Simulation summary

Formula	Symmetry	System	Functional	Result	experiment
Y3SrSi8CN13	No. 143	-	r2SCAN0	calculated least direct gap 5.48 eV; calculated band gap with spin-orbit coupling 5.46 eV; energy above competing phases 14 meV/atom	-
MoNi2O6	No. 162	-	r2SCAN+U	formation energy -1.3 eV per atom	-
Ba31O31HBr	No. 1	-	PBE0	calculated band gap 4.2 eV	-
AlNaSiO4	No. 82	-	DFT-HSE06	calculated least direct gap 6.80 eV	-
TiO2	No. 12	start: r²SCAN	GW (G0W0 from r2SCAN)	calculated band gap 4.0 eV	TiO2 (phase not stated): band gap 3.0 eV (bulk)
IrTi2	No. 139	-	RPA on RPBE's orbitals, for r2SCAN's lowest face	surface energy by the RPA 2.54 J/m²	-
AgBaB3O6	No. 20	-	DFT-PBEsol	net magnetic moment 0.0 μB per atom	-
Ni2V5Si	No. 25	-	DFT-r2SCAN	density 6.80 g/cm³; energy above competing phases 49 meV/atom; cohesive energy 4.97 eV/atom; states at Fermi level 0.83 per eV per atom	-